Simulation summary

- V_O–2H complex near the interface of a-Al₂O₃ on a-InGa₃Zn₂O₈, within non-crystalline InGa₃Zn₂O₈, 0.3 Å from interface no. 1: HSE (remark: one site in one model; includes a wider rearrangement of the stack; a lower structure may be missing; the passivant doesn't stay bonded at the defect; a nearby site is lower; a lower state of another sort isn't counted; an unsure charge correction; its depth differs with its charge; not checked against measurements) binding energy (positive if bound) relative to 2 separate atoms of interstitial H 5.5 Å into the amorphous InGa3Zn2O8 (Fermi level at the VBM of amorphous InGa3Zn2O8) -2.28 eV, binding energy (positive if bound) relative to 2 separate atoms of interstitial H 5.5 Å into the amorphous InGa3Zn2O8 (Fermi level at mid-gap of amorphous InGa3Zn2O8) -2.28 eV